When an In atom (with a share of the trapped electrons; neighbours O at 2.09, 2.10 and 2.18 Å; nearest metal In at 2.96 Å; 3.32 Å from the defect) at interstitial H (charge -1; as a hydroxyl; nearest metals Zn at 2.6 Å, Zn at 2.6 Å, In at 2.7 Å, In at 2.7 Å and Zn at 3.0 Å) in amorphous In-Zn-O with In:Zn = 1:1 is calculated with DFT (r2SCAN) (remark: not checked against measurements; a learned potential made the glass; it may ionize in a larger cell; metals trap two of the electrons, and in HSE06 such forms are almost never as stable as charge +1; includes a lasting rearrangement of the glass; without the cell's charged background, about 0.2 eV higher per unit of positive charge; with the core hole its sign may differ), the ΔEB(In 1s, initial state) with respect to the pristine-film In average is 0.09 eV and the defect-induced initial-state shift in the In 1s binding energy of the same atom is 0.09 eV. We ran DFT (r2SCAN) on an In atom (bonded to 5 O; 3.96 Å from the defect) at an O vacancy with one H 4.2 Å away (charge -1; as H on metal; the missing O was bonded to 2 In and 2 Zn; the metals nearest to the vacant site are In at 1.6 Å, Zn at 2.0 Å, Zn at 2.5 Å, In at 3.1 Å and Zn at 3.3 Å) in amorphous In-Zn-O with In:Zn = 1:2 (remark: not checked against measurements; a learned potential made the glass; it may ionize in a larger cell; metals trap two of the electrons, and in HSE06 such forms are almost never as stable as charge +1; without the cell's charged background, about 0.2 eV higher per unit of positive charge; with the core hole its sign may differ) and found that its ΔEB(In 1s, initial state) with respect to the pristine-film In average is -0.02 eV and its defect-induced initial-state shift in the In 1s binding energy of the same atom is 0.21 eV. We ran DFT (r2SCAN) on an In atom (bonded to 6 O; 3.56 Å from the defect) at interstitial H (charge +1; as a hydroxyl; nearest metals Zn at 2.5 Å, In at 2.7 Å, In at 2.8 Å, In at 2.8 Å and In at 3.4 Å) in amorphous In-Ga-Zn-O (In:Ga:Zn = 10:1:1) (remark: not checked against measurements; a learned potential made the glass; without the cell's charged background, about 0.2 eV higher per unit of positive charge; with the core hole its sign may differ) and found that its ΔEB(In 1s, initial state) with respect to the pristine-film In average is -0.22 eV and its defect-induced initial-state shift in the In 1s binding energy of the same atom is -0.10 eV. When an In atom (bonded to 6 O; 3.60 Å from the defect) at an O vacancy holding one H (charge +1; as H on metal; the missing O was bonded to 4 In; nearest metals In at 1.9 Å, In at 2.1 Å, In at 2.4 Å, In at 2.6 Å and In at 3.3 Å) in amorphous In-Zn-O with In:Zn = 2:1 is calculated with DFT (r2SCAN) (remark: not checked against measurements; a learned potential made the glass; without the cell's charged background, about 0.2 eV higher per unit of positive charge; with the core hole its sign may differ), the ΔEB(In 1s, initial state) with respect to the pristine-film In average is 0.06 eV and the defect-induced initial-state shift in the In 1s binding energy of the same atom is 0.12 eV. We ran DFT (r2SCAN) on an In atom (neighbours O at 2.00, 2.04, 2.10 and 2.14 Å; nearest metal Ga at 3.25 Å; 2.12 Å from the defect) at an O vacancy (charge +2; the missing O was bonded to 3 In and 1 Ga; nearest metals In at 2.1 Å, In at 2.2 Å, In at 2.6 Å, Ga at 2.6 Å and In at 3.6 Å) in amorphous In-Ga oxide (In:Ga = 3:1) (remark: not checked against measurements; a learned potential made the glass; without the cell's charged background, about 0.2 eV higher per unit of positive charge; with the core hole its sign may differ) and found that its ΔEB(In 1s, initial state) with respect to the pristine-film In average is 0.46 eV and its defect-induced initial-state shift in the In 1s binding energy of the same atom is 0.72 eV. We ran DFT (r2SCAN) on an In atom (bonded to 5 O; 2.59 Å from the defect) at interstitial H (charge -1; as a hydroxyl; nearest metals Ga at 2.4 Å, Ga at 2.5 Å, In at 2.6 Å, Ga at 3.0 Å and Ga at 3.1 Å) in amorphous In-Ga-O with In:Ga = 1:5 (remark: not checked against measurements; a learned potential made the glass; metals trap two of the electrons, and in HSE06 such forms are almost never as stable as charge +1; without the cell's charged background, about 0.2 eV higher per unit of positive charge; with the core hole its sign may differ) and found that its ΔEB(In 1s, initial state) with respect to the pristine-film In average is 0.30 eV and its defect-induced initial-state shift in the In 1s binding energy of the same atom is -0.21 eV. When an In atom (bonded to 5 O; to 6 O without the defect; 2.55 Å from the defect) at interstitial H (charge +1; as a hydroxyl; nearest metals In at 2.6 Å, In at 2.6 Å, In at 2.6 Å, In at 2.7 Å and In at 2.8 Å) in am-In2O3 is calculated with DFT (r2SCAN) (remark: not checked against measurements; a learned potential made the glass; without the cell's charged background, about 0.2 eV higher per unit of positive charge; with the core hole its sign may differ), the ΔEB(In 1s, initial state) with respect to the pristine-film In average is 0.49 eV and the defect-induced initial-state shift in the In 1s binding energy of the same atom is 0.36 eV. When an In atom (bonded to 5 O; to 6 O without the defect; 2.56 Å from the defect) at an O vacancy holding one H (charge +1; as H on metal; the missing O was bonded to 3 In and 1 Zn; nearest metals In at 2.1 Å, In at 2.2 Å, In at 2.6 Å, Zn at 3.3 Å and In at 3.4 Å) in amorphous In-Zn-O with In:Zn = 5:1 is calculated with DFT (r2SCAN) (remark: not checked against measurements; a learned potential made the glass; without the cell's charged background, about 0.2 eV higher per unit of positive charge; with the core hole its sign may differ), the ΔEB(In 1s, initial state) with respect to the pristine-film In average is 0.39 eV and the defect-induced initial-state shift in the In 1s binding energy of the same atom is 0.24 eV. We ran DFT (r2SCAN) on an In atom (bonded to 6 O; 2.71 Å from the defect) at interstitial H (charge -1; as a hydroxyl; nearest metals In at 2.5 Å, In at 2.7 Å, In at 2.7 Å, In at 2.7 Å and In at 2.8 Å) in amorphous In-Ga-O with In:Ga = 2:1 (remark: not checked against measurements; a learned potential made the glass; metals trap two of the electrons, and in HSE06 such forms are almost never as stable as charge +1; includes a lasting rearrangement of the glass; without the cell's charged background, about 0.2 eV higher per unit of positive charge; with the core hole its sign may differ) and found that its ΔEB(In 1s, initial state) with respect to the pristine-film In average is -0.03 eV and its defect-induced initial-state shift in the In 1s binding energy of the same atom is -0.07 eV. When an In atom (bonded to 5 O; to 6 O without the defect; 3.68 Å from the defect) at an O vacancy with one H 2.2 Å away (charge -1; as H on metal; the missing O was bonded to 3 Ga; the metals nearest to the vacant site are Ga at 1.6 Å, Ga at 1.6 Å, Ga at 2.5 Å, Ga at 3.2 Å and Ga at 3.3 Å) in amorphous In-Ga-Zn oxide (In:Ga:Zn = 1:3:2) is calculated with DFT (r2SCAN) (remark: not checked against measurements; a learned potential made the glass; metals trap two of the electrons, and in HSE06 such forms are almost never as stable as charge +1; without the cell's charged background, about 0.2 eV higher per unit of positive charge; with the core hole its sign may differ), the ΔEB(In 1s, initial state) with respect to the pristine-film In average is 0.70 eV and the defect-induced initial-state shift in the In 1s binding energy of the same atom is 0.24 eV. When an In atom (neighbours O at 2.06, 2.11, 2.13, 2.15 and 2.22 Å; nearest metal Ga at 2.99 Å) in amorphous In-Ga-O with In:Ga = 1:2 (defect-free, quenched sample 5) is calculated with DFT (r2SCAN) (remark: not checked against measurements; a learned potential made the glass), the ΔEB(In 1s, initial state) with respect to the pristine-film In average is 0.22 eV. When an In atom (bonded to 6 O; 3.39 Å from the defect) at interstitial H (charge +1; as a hydroxyl; nearest metals Ga at 2.3 Å, In at 2.5 Å, Zn at 2.5 Å, In at 2.8 Å and In at 3.4 Å) in am-InGaZnO4 is calculated with DFT (r2SCAN) (remark: not checked against measurements; a learned potential made the glass; includes a lasting rearrangement of the glass; without the cell's charged background, about 0.2 eV higher per unit of positive charge; with the core hole its sign may differ), the ΔEB(In 1s, initial state) with respect to the pristine-film In average is 0.00 eV and the defect-induced initial-state shift in the In 1s binding energy of the same atom is -0.02 eV. We ran DFT (r2SCAN) on an In atom (bonded to 5 O; 3.90 Å from the defect) at an O vacancy with one H 3.6 Å away (charge -1; as H on metal; the missing O was bonded to 2 In, 1 Ga and 1 Zn; the metals nearest to the vacant site are Zn at 1.8 Å, In at 1.8 Å, Zn at 2.5 Å, In at 2.7 Å and In at 3.5 Å) in amorphous In-Ga-Zn-O (In:Ga:Zn = 4:1:1) (remark: not checked against measurements; a learned potential made the glass; it may ionize in a larger cell; metals trap two of the electrons, and in HSE06 such forms are almost never as stable as charge +1; without the cell's charged background, about 0.2 eV higher per unit of positive charge; with the core hole its sign may differ) and found that its ΔEB(In 1s, initial state) with respect to the pristine-film In average is -0.11 eV and its defect-induced initial-state shift in the In 1s binding energy of the same atom is -0.33 eV. When an In atom (bonded to 6 O; 3.77 Å from the defect) at an O vacancy holding one H (charge -1; as H on metal; the missing O was bonded to 3 In and 1 Ga; nearest metals In at 2.2 Å, In at 2.6 Å, Ga at 2.7 Å, In at 2.8 Å and In at 3.3 Å) in amorphous In-Ga-Zn oxide (In:Ga:Zn = 5:1:6) is calculated with DFT (r2SCAN) (remark: not checked against measurements; a learned potential made the glass; it may ionize in a larger cell; metals trap two of the electrons, and in HSE06 such forms are almost never as stable as charge +1; without the cell's charged background, about 0.2 eV higher per unit of positive charge; with the core hole its sign may differ), the ΔEB(In 1s, initial state) with respect to the pristine-film In average is 0.35 eV and the defect-induced initial-state shift in the In 1s binding energy of the same atom is -0.09 eV. When an In atom (with a share of the trapped electrons; neighbours O at 2.05, 2.23, 2.31 and 2.41 Å; nearest metal In at 2.70 Å; 3.71 Å from the defect) at interstitial H (charge -1; as a hydroxyl; nearest metals Ga at 2.3 Å, Ga at 2.6 Å, In at 2.6 Å, In at 2.9 Å and Ga at 3.1 Å) in amorphous In-Ga-O with In:Ga = 1:1 is calculated with DFT (r2SCAN) (remark: not checked against measurements; a learned potential made the glass; metals trap two of the electrons, and in HSE06 such forms are almost never as stable as charge +1; includes a lasting rearrangement of the glass; without the cell's charged background, about 0.2 eV higher per unit of positive charge; with the core hole its sign may differ), the ΔEB(In 1s, initial state) with respect to the pristine-film In average is 0.30 eV and the defect-induced initial-state shift in the In 1s binding energy of the same atom is 0.09 eV. We ran DFT (r2SCAN) on an In atom (bonded to 6 O; 3.77 Å from the defect) at interstitial H (charge +1; as a hydroxyl; nearest metals Ga at 2.4 Å, In at 2.6 Å, Ga at 2.7 Å, Ga at 2.7 Å and In at 3.2 Å) in amorphous In-Ga-Zn-O (In:Ga:Zn = 3:2:1) (remark: not checked against measurements; a learned potential made the glass; without the cell's charged background, about 0.2 eV higher per unit of positive charge; with the core hole its sign may differ) and found that its ΔEB(In 1s, initial state) with respect to the pristine-film In average is 0.53 eV and its defect-induced initial-state shift in the In 1s binding energy of the same atom is 0.13 eV. When an In atom (bonded to 6 O; 2.50 Å from the defect) at interstitial H (charge +1; as a hydroxyl; nearest metals Zn at 2.4 Å, Ga at 2.4 Å, In at 2.4 Å, In at 2.5 Å and Zn at 2.6 Å) in amorphous In-Ga-Zn-O (In:Ga:Zn = 5:1:3) is calculated with DFT (r2SCAN) (remark: not checked against measurements; a learned potential made the glass; without the cell's charged background, about 0.2 eV higher per unit of positive charge; with the core hole its sign may differ), the ΔEB(In 1s, initial state) with respect to the pristine-film In average is -0.42 eV and the defect-induced initial-state shift in the In 1s binding energy of the same atom is 0.05 eV. We ran DFT (r2SCAN) on an In atom (bonded to 5 O; 2.90 Å from the defect) at interstitial H (charge -1; as a hydroxyl; nearest metals Zn at 2.6 Å, In at 2.9 Å, In at 2.9 Å, Ga at 3.0 Å and In at 3.1 Å) in amorphous In-Ga-Zn-O (In:Ga:Zn = 3:1:1) (remark: not checked against measurements; a learned potential made the glass; it may ionize in a larger cell; metals trap two of the electrons, and in HSE06 such forms are almost never as stable as charge +1; without the cell's charged background, about 0.2 eV higher per unit of positive charge; with the core hole its sign may differ) and found that its ΔEB(In 1s, initial state) with respect to the pristine-film In average is -0.01 eV and its defect-induced initial-state shift in the In 1s binding energy of the same atom is 0.09 eV. When an In atom (bonded to 6 O; 3.84 Å from the defect) at an O vacancy holding two H (charge 0; as two H on metals; the missing O was bonded to 4 In; nearest metals In at 2.1 Å, In at 2.2 Å, In at 2.5 Å, In at 2.5 Å and Ga at 3.6 Å) in amorphous In-Ga-Zn oxide (In:Ga:Zn = 3:1:2) is calculated with DFT (r2SCAN) (remark: not checked against measurements; a learned potential made the glass; with the core hole its sign may differ), the ΔEB(In 1s, initial state) with respect to the pristine-film In average is -0.52 eV and the defect-induced initial-state shift in the In 1s binding energy of the same atom is -0.04 eV. We ran DFT (r2SCAN) on an In atom (bonded to 6 O; 2.72 Å from the defect) at an O vacancy with one H 3.4 Å away (charge -1; as H on metal; the missing O was bonded to 1 In, 1 Ga and 2 Zn; the metals nearest to the vacant site are In at 1.4 Å, In at 2.1 Å, In at 2.1 Å, Zn at 3.0 Å and Ga at 3.4 Å) in amorphous In-Ga-Zn-O (In:Ga:Zn = 4:2:3) (remark: not checked against measurements; a learned potential made the glass; metals trap two of the electrons, and in HSE06 such forms are almost never as stable as charge +1; without the cell's charged background, about 0.2 eV higher per unit of positive charge; with the core hole its sign may differ) and found that its ΔEB(In 1s, initial state) with respect to the pristine-film In average is 0.78 eV and its defect-induced initial-state shift in the In 1s binding energy of the same atom is 0.09 eV. When an In atom (bonded to 6 O; 3.96 Å from the defect) at an O vacancy holding one H (charge +1; as H on metal; the missing O was bonded to 1 Ga and 3 Zn; nearest metals Zn at 1.8 Å, Zn at 2.0 Å, Zn at 2.3 Å, Ga at 2.9 Å and Zn at 3.4 Å) in amorphous In-Ga-Zn-O (In:Ga:Zn = 2:1:3) is calculated with DFT (r2SCAN) (remark: not checked against measurements; a learned potential made the glass; without the cell's charged background, about 0.2 eV higher per unit of positive charge; with the core hole its sign may differ), the ΔEB(In 1s, initial state) with respect to the pristine-film In average is 0.22 eV and the defect-induced initial-state shift in the In 1s binding energy of the same atom is 0.02 eV. We ran DFT (r2SCAN) on an In atom (bonded to 5 O; 3.88 Å from the defect) at an O vacancy holding two H (charge +2; as one H on metal and a hydroxyl; the missing O was bonded to 1 Ga and 2 Zn; nearest metals Ga at 1.9 Å, Zn at 2.0 Å, Zn at 2.5 Å, Ga at 3.3 Å and Zn at 3.4 Å) in amorphous In-Ga-Zn-O (In:Ga:Zn = 1:1:2) (remark: not checked against measurements; a learned potential made the glass; without the cell's charged background, about 0.2 eV higher per unit of positive charge; with the core hole its sign may differ) and found that its ΔEB(In 1s, initial state) with respect to the pristine-film In average is 0.41 eV and its defect-induced initial-state shift in the In 1s binding energy of the same atom is 0.11 eV. When an In atom (bonded to 5 O; 3.81 Å from the defect) at an O vacancy holding one H (charge +1; as H on metal; the missing O was bonded to 1 In and 2 Ga; nearest metals Ga at 1.8 Å, In at 1.9 Å, Ga at 2.8 Å, Ga at 3.3 Å and Ga at 3.4 Å) in amorphous In-Ga-Zn oxide (In:Ga:Zn = 2:3:1) is calculated with DFT (r2SCAN) (remark: not checked against measurements; a learned potential made the glass; without the cell's charged background, about 0.2 eV higher per unit of positive charge; with the core hole its sign may differ), the ΔEB(In 1s, initial state) with respect to the pristine-film In average is 0.10 eV and the defect-induced initial-state shift in the In 1s binding energy of the same atom is 0.14 eV. We ran DFT (r2SCAN) on an In atom (bonded to 6 O; to 5 O without the defect; 3.64 Å from the defect) at an O vacancy with one H 2.6 Å away (charge -1; as H on metal; the missing O was bonded to 1 In, 1 Ga and 2 Zn; the metals nearest to the vacant site are Ga at 1.6 Å, In at 1.7 Å, Zn at 2.2 Å, Zn at 2.3 Å and Zn at 3.6 Å) in amorphous In-Ga-Zn-O (In:Ga:Zn = 2:1:1) (remark: not checked against measurements; a learned potential made the glass; metals trap two of the electrons, and in HSE06 such forms are almost never as stable as charge +1; without the cell's charged background, about 0.2 eV higher per unit of positive charge; with the core hole its sign may differ) and found that its ΔEB(In 1s, initial state) with respect to the pristine-film In average is 0.07 eV and its defect-induced initial-state shift in the In 1s binding energy of the same atom is -0.17 eV. When an In atom (bonded to 6 O; 2.80 Å from the defect) at interstitial H (charge -1; as a hydroxyl; nearest metals Ga at 2.3 Å, Zn at 2.6 Å, Ga at 2.6 Å, In at 2.8 Å and Zn at 2.9 Å) in amorphous In-Ga-Zn oxide (In:Ga:Zn = 1:4:1) is calculated with DFT (r2SCAN) (remark: not checked against measurements; a learned potential made the glass; metals trap two of the electrons, and in HSE06 such forms are almost never as stable as charge +1; includes a lasting rearrangement of the glass; without the cell's charged background, about 0.2 eV higher per unit of positive charge; with the core hole its sign may differ), the ΔEB(In 1s, initial state) with respect to the pristine-film In average is -0.20 eV and the defect-induced initial-state shift in the In 1s binding energy of the same atom is -0.04 eV. We ran DFT (r2SCAN) on an In atom (bonded to 6 O; 3.76 Å from the defect) at interstitial H (charge -1; as H on metal; nearest metals In at 1.8 Å, Zn at 1.9 Å, Ga at 2.7 Å, Zn at 2.8 Å and In at 3.6 Å) in amorphous In-Ga-Zn oxide (In:Ga:Zn = 2:1:2) (remark: not checked against measurements; a learned potential made the glass; usually not the lowest form at this charge; includes a lasting rearrangement of the glass; without the cell's charged background, about 0.2 eV higher per unit of positive charge; with the core hole its sign may differ) and found that its ΔEB(In 1s, initial state) with respect to the pristine-film In average is -0.08 eV and its defect-induced initial-state shift in the In 1s binding energy of the same atom is 0.02 eV. When an In atom (with a share of the trapped electrons; neighbours O at 2.16, 2.18, 2.18 and 2.29 Å; nearest metal Zn at 2.65 Å; 2.1 Å from the defect) at an O vacancy holding one H (charge -1; as H on metal; the missing O was bonded to 1 In and 3 Zn; nearest metals Zn at 1.6 Å, Zn at 1.9 Å, In at 2.1 Å, Zn at 2.5 Å and Zn at 3.1 Å) in amorphous In-Zn-O with In:Zn = 1:5 is calculated with DFT (r2SCAN) (remark: not checked against measurements; a learned potential made the glass; it may ionize in a larger cell; metals trap two of the electrons, and in HSE06 such forms are almost never as stable as charge +1; without the cell's charged background, about 0.2 eV higher per unit of positive charge; with the core hole its sign may differ), the ΔEB(In 1s, initial state) with respect to the pristine-film In average is -0.02 eV and the defect-induced initial-state shift in the In 1s binding energy of the same atom is -0.16 eV. We ran DFT (r2SCAN) on an In atom (bonded to 5 O; 3.99 Å from the defect) at an O vacancy holding one H (charge +1; as H on metal; the missing O was bonded to 1 Ga and 3 Zn; nearest metals Zn at 1.6 Å, Ga at 2.3 Å, Zn at 2.5 Å, Ga at 3.0 Å and Zn at 3.2 Å) in amorphous In-Ga-Zn oxide (In:Ga:Zn = 1:3:6) (remark: not checked against measurements; a learned potential made the glass; without the cell's charged background, about 0.2 eV higher per unit of positive charge; with the core hole its sign may differ) and found that its ΔEB(In 1s, initial state) with respect to the pristine-film In average is 0.45 eV and its defect-induced initial-state shift in the In 1s binding energy of the same atom is 0.24 eV. When an In atom (with a share of the trapped electrons; neighbours O at 2.19 and 2.26 Å; nearest metal Zn at 2.93 Å; 2.32 Å from the defect) at an O vacancy holding one H (charge -1; as H on metal; the missing O was bonded to 1 In and 2 Zn; nearest metals Zn at 1.7 Å, Zn at 1.9 Å, In at 2.3 Å, Ga at 3.3 Å and Ga at 3.7 Å) in amorphous In-Ga-Zn-O (In:Ga:Zn = 1:2:1) is calculated with DFT (r2SCAN) (remark: not checked against measurements; a learned potential made the glass; metals trap two of the electrons, and in HSE06 such forms are almost never as stable as charge +1; without the cell's charged background, about 0.2 eV higher per unit of positive charge; with the core hole its sign may differ), the ΔEB(In 1s, initial state) with respect to the pristine-film In average is 0.60 eV and the defect-induced initial-state shift in the In 1s binding energy of the same atom is 0.29 eV.